Cu1 Li4 Si2 Zn1 (P-4m2), wavelength: 633, thickness: 10 by PBEsol → variation of reflectance R with polarisation at 633 nm 2 points, mean absorption cross section per unit volume of a small sphere in water at wavelengths from 400 to 700 nm 5.8 μm² per μm³, mean absorption cross section per unit volume of a small sphere in water at wavelengths from 700 to 1350 nm 18.0 μm² per μm³, avg. imaginary dielectric constant from band-to-band transitions (800–2500 nm) 9.8